Simulation summary

Task: estimate the HSE06 hybrid DFT result for ordered Si₀.₅Ge₀.₅N (Pmn2₁, #31).
Answer: hole mass (harmonic mean over directions) 0.362 m_e and energy of mixing from SiN and GeN in the Pnnm structure -14.47 meV/atom

Q: What does PBEsol+D3 give for Cd₂MgS₂Te (P3m1, #156) (remark: doubtful: the gap is so narrow that the bands may be inverted)?
A: The hole mass (harmonic mean over directions) is 0.210 m_e.

Q: What does rev-vdW-DF2 give for the strontium tin telluride SrSn₂Te₃ (P-3m1, #164)?
A: The hole mass (harmonic mean over directions) is 0.191 m_e.

Task: estimate the DFT (PBEsol) result for Cu2ScGaSe4 (I-42m).
Answer: hole mass (harmonic mean over directions) 0.744 m_e, shear modulus (Hill average) 11.61 GPa, Young's modulus (Hill average) 32.97 GPa, elastic constant C11 81.14 GPa and elastic constant C12 74.60 GPa

Q: What does r2SCAN meta-GGA give for the lithium vanadium iodide LiVI₃ (P6₃/mmc, #194) (remark: not the ground state; doubtful)?
A: The hole mass (harmonic mean over directions) is 4.025 m_e.

Q: What does DFT (PBEsol) give for Sc₂Tl₂SSe₃ (P3m1, #156)?
A: The hole mass (harmonic mean over directions) is 0.245 m_e, the shear modulus (Hill average) is 28.72 GPa, the Young's modulus (Hill average) is 72.55 GPa, the elastic constant C11 is 84.97 GPa and the elastic constant C12 is 29.87 GPa.

Task: estimate the mBJ result for CsInC₂S₆ (R-3, #148).
Answer: hole mass (harmonic mean over directions) 1.855 m_e

Q: What does r2SCAN+D3(BJ) give for Hf₂SnS₅Se (P3m1, #156)?
A: The hole mass (harmonic mean over directions) is 0.333 m_e.

Task: estimate the DFT-LDA result for CsBiSTe (R3m) (remark: doubtful).
Answer: hole mass (harmonic mean over directions) 0.571 m_e

Q: What does OFR2 give for the lutetium niobium sulfide LuNbS₄ (P2/c, #13)?
A: The hole mass (harmonic mean over directions) is 0.432 m_e.

Q: What does DFT (PBEsol) give for caesium nitrate (R3m, #160) (remark: doubtful)?
A: The hole mass (harmonic mean over directions) is 7.248 m_e.

Q: What does r2SCAN+D3(BJ) give for the gallium aluminum telluride GaAlTe₃ (Cmc2₁, #36)?
A: The hole mass (harmonic mean over directions) is 0.549 m_e and the highest zone-centre vibration of the computed cell is 286.8 cm⁻¹.

Q: What does r2SCAN meta-GGA give for the lead cadmium tin telluride Pb₃CdSnTe₅ (R3m, #160)?
A: The hole mass (harmonic mean over directions) is 0.194 m_e, the shear modulus (Hill average) is 17.64 GPa, the Young's modulus (Hill average) is 46.74 GPa, the elastic constant C11 is 66.87 GPa and the elastic constant C12 is 33.50 GPa.

Task: estimate the PBEsol+D3(BJ) result for SrCaNH (R3m, #160) (remark: doubtful).
Answer: hole mass (harmonic mean over directions) 3.255 m_e

Q: What does DFT-LDA give for RbCl₂F (P4/mmm, #123) (remark: doubtful)?
A: The hole mass (harmonic mean over directions) is 1.965 m_e.

Q: What does r2SCAN meta-GGA give for Cu₂Al₂Se₃S (C2, #5)?
A: The hole mass (harmonic mean over directions) is 0.546 m_e, the highest zone-centre vibration of the computed cell is 411.4 cm⁻¹ and the energy of mixing from CuAlSe2 and CuAlS2 in the I-42d structure is 4.334 meV/atom.

Task: estimate the TM result for Ga₂SSe₂ (Cm, #8) (remark: doubtful: the cell isn't fully relaxed).
Answer: hole mass (harmonic mean over directions) 0.797 m_e

Q: What does PBEsol+D3 give for Sr₂ZnO₂ClBr (I4mm, #107)?
A: The hole mass (harmonic mean over directions) is 0.709 m_e.

Q: What does TASK give for Ga₃B₄As₇ (R3m, #160)?
A: The hole mass (harmonic mean over directions) is 0.209 m_e.

Q: What does r2SCAN meta-GGA give for CaZrTeO6 (P312) (remark: doubtful)?
A: The hole mass (harmonic mean over directions) is 5.120 m_e.

Q: What does DFT (PBEsol) give for Sr4TeSe3 (P4/mmm)?
A: The hole mass (harmonic mean over directions) is 0.366 m_e, the shear modulus (Hill average) is 26.79 GPa, the Young's modulus (Hill average) is 66.31 GPa, the elastic constant C11 is 75.71 GPa and the elastic constant C12 is 36.90 GPa.

Task: estimate the r2SCAN meta-GGA result for CsRbK₂ZnP₂ (R3m, #160).
Answer: hole mass (harmonic mean over directions) 1.617 m_e

Task: estimate the DFT (PBEsol) result for Ca₃Zn₃BiSb₂H₃ (R3, #146).
Answer: hole mass (harmonic mean over directions) 0.151 m_e, shear modulus (Hill average) 30.67 GPa, Young's modulus (Hill average) 76.22 GPa, highest zone-centre vibration of the computed cell 1345 cm⁻¹, energy of mixing from CaZnSbH and CaZnBiH in the P3m1 structure 1.001 meV/atom and Poisson's ratio (Hill average) 0.242

Task: estimate the optB88-vdW result for Sr₂Pb₄Te₅S (C2/m, #12).
Answer: hole mass (harmonic mean over directions) 0.222 m_e